crystal	symmetry	system	functional	remark	result
Na4Ag4Se2TeS	I4mm, tetragonal	-0.8% uniaxial strain along [100]	LDA	-	energy relative to the unstrained cell 0.218 meV/atom; uniaxial stress, positive in tension -0.360 GPa
Sn2Al	I4/mmm, tetragonal	-4.5% uniaxial strain along [110]	SevenNet-l3i5 (machine-learned potential)	-	energy relative to the unstrained cell 1.400 meV/atom; uniaxial stress, positive in tension -0.362 GPa
Pb3Si5	Pmm2, orthorhombic	-2% biaxial strain in the (001) plane	PET-OMat-S (machine-learned potential)	doubtful: it relaxed to a cell whose proportions differ from the given one's by over 8%	energy relative to the unstrained cell 2.954 meV/atom; mean in-plane stress, positive in tension -0.811 GPa
In2GaAlN4	Cm, monoclinic	+1.5% uniaxial strain along [100], other dimensions held	PET-OMat-S (machine-learned potential)	-	energy relative to the unstrained cell 2.869 meV/atom; uniaxial stress, positive in tension 4.475 GPa
CdZnSeTe	Pmm2, orthorhombic	+1% biaxial strain in the (001) plane	PET-MAD-S 1.6 (machine-learned potential)	-	energy relative to the unstrained cell 0.956 meV/atom; mean in-plane stress, positive in tension 0.521 GPa
Na3Cl2I	P-3m1, trigonal	+2.4% biaxial strain in the (0001) plane	PET-MAD-S 1.6 (machine-learned potential)	-	energy relative to the unstrained cell 3.488 meV/atom; mean in-plane stress, positive in tension 0.878 GPa
Sr3HfTi2O9	P4/mmm, tetragonal	+1% biaxial strain in the (100) plane	SevenNet-0 (machine-learned potential)	-	energy relative to the unstrained cell 2.732 meV/atom; mean in-plane stress, positive in tension 3.316 GPa
MgGeN2	P3m1	-1.6% uniaxial strain along [0001]	HSE06	doubtful: it includes the strain energy of another functional's geometry	energy relative to the unstrained cell -1.086 meV/atom
Mg2SnGeN4	Pc	+2% uniaxial strain along [001], other dimensions held	PET-MAD-S 1.6 (machine-learned potential)	-	energy relative to the unstrained cell 3.663 meV/atom; uniaxial stress, positive in tension 4.588 GPa
GaAlNAs	P3m1, trigonal	+4.5% uniaxial strain along [1-100]	PET-OMat-S (machine-learned potential)	-	energy relative to the unstrained cell 9.087 meV/atom; uniaxial stress, positive in tension 3.206 GPa
ordered Ge0.75Si0.25	P-3m1, trigonal	+1.6% uniaxial strain along [0001]	GFN1-xTB (tight binding)	-	energy relative to the unstrained cell 2.134 meV/atom; uniaxial stress, positive in tension 1.806 GPa
nevskite (BiSe)	-	-1% biaxial strain in the (0001) plane	PBE+D3(BJ)	-	energy relative to the unstrained cell 1.453 meV/atom; mean in-plane stress, positive in tension -0.794 GPa
FeGe2	Fmmm, orthorhombic	-1% biaxial strain in the (001) plane	CHGNet 0.3.0 (machine-learned potential)	-	energy relative to the unstrained cell 0.931 meV/atom; mean in-plane stress, positive in tension -0.900 GPa
GaN	-	+1% biaxial strain in the (0001) plane	Tersoff (force field)	-	energy relative to the unstrained cell 2.958 meV/atom; mean in-plane stress, positive in tension 4.117 GPa
WC-type NbN	-	-2.4% biaxial strain in the (0001) plane, other dimensions held	MACE-MPA-0 (machine-learned potential)	-	energy relative to the unstrained cell 39.15 meV/atom; mean in-plane stress, positive in tension -25.40 GPa
ThCr2Si2-type BaRu2As2	I4/mmm, tetragonal	-1.5% biaxial strain in the (001) plane	PET-MAD-S 1.6 (machine-learned potential)	-	energy relative to the unstrained cell 5.006 meV/atom; mean in-plane stress, positive in tension -2.508 GPa
InGa3Se3S	P3m1, trigonal	-2.4% biaxial strain in the (0001) plane	SevenNet-l3i5+D3(BJ) (machine-learned potential)	-	energy relative to the unstrained cell 9.571 meV/atom; mean in-plane stress, positive in tension -2.604 GPa
ZnPb2SnO5	P3m1	-1.6% biaxial strain in the (0001) plane	rev-vdW-DF2	-	energy relative to the unstrained cell 6.070 meV/atom; mean in-plane stress, positive in tension -3.825 GPa
YSc2N3	P4/mmm, tetragonal	-0.75% biaxial strain in the (100) plane	PBEsol	-	energy relative to the unstrained cell 2.171 meV/atom; mean in-plane stress, positive in tension -3.374 GPa
Ni3Cu5	P2/m, monoclinic	+1.5% biaxial strain in the (010) plane	EAM (force field)	-	energy relative to the unstrained cell 4.525 meV/atom; mean in-plane stress, positive in tension 4.113 GPa
MgSc2C2	P-6m2	-1% biaxial strain in the (0001) plane	AM05	-	energy relative to the unstrained cell 2.551 meV/atom; mean in-plane stress, positive in tension -2.577 GPa
HfNbNO3	P2_1, monoclinic	-1% biaxial strain in the (001) plane	SevenNet-l3i5 (machine-learned potential)	-	energy relative to the unstrained cell 2.672 meV/atom; mean in-plane stress, positive in tension -3.765 GPa
FeMoPBi	P3m1, trigonal	+3.38% shear strain between [0001] and [1-100]	LDA	doubtful	energy relative to the unstrained cell 5.508 meV/atom; shear stress 3.267 GPa
AlN	F-43m, cubic	+0.75% uniaxial strain along [111]	PBEsol+D3(BJ)	-	energy relative to the unstrained cell 0.743 meV/atom; uniaxial stress, positive in tension 3.024 GPa
double perovskite MgLa2TiO6	-	+2.25% shear strain between [010] and [100]	LDA	-	energy relative to the unstrained cell 1.673 meV/atom; shear stress 2.017 GPa
Mg4CdZnAs4	Pm, monoclinic	-1.5% biaxial strain in the (100) plane	PET-OMat-S+D3(BJ) (machine-learned potential)	-	energy relative to the unstrained cell 2.862 meV/atom; mean in-plane stress, positive in tension -1.523 GPa
ZrTa2C3	C2/m, monoclinic	+2.25% biaxial strain in the (001) plane, other dimensions held	MACE-MPA-0 (machine-learned potential)	-	energy relative to the unstrained cell 28.94 meV/atom; mean in-plane stress, positive in tension 16.73 GPa
NbMoC2	Pmm2, orthorhombic	-0.5% biaxial strain in the (001) plane	CHGNet 0.3.0 (machine-learned potential)	-	energy relative to the unstrained cell 0.526 meV/atom; mean in-plane stress, positive in tension -1.789 GPa
Ba4PbTi5O15	P4/mmm	+0.75% biaxial strain in the (001) plane	PBE	-	energy relative to the unstrained cell 1.273 meV/atom; mean in-plane stress, positive in tension 2.236 GPa
InGa2Al2N5	Cm, monoclinic	+1.6% uniaxial strain along [001]	PET-OMat-S (machine-learned potential)	-	energy relative to the unstrained cell 1.512 meV/atom; uniaxial stress, positive in tension 2.575 GPa
ZrTiVN	P-6m2, hexagonal	-3% biaxial strain in the (0001) plane, other dimensions held	PET-OMAD-S (machine-learned potential)	-	energy relative to the unstrained cell 31.76 meV/atom; mean in-plane stress, positive in tension -12.97 GPa
HfSnS2Se2	-	2D form, +3% biaxial strain in its plane	CHGNet 0.3.0 (machine-learned potential)	-	energy relative to the unstrained cell 7.485 meV/atom; mean in-plane stress, positive in tension 0.991 N/m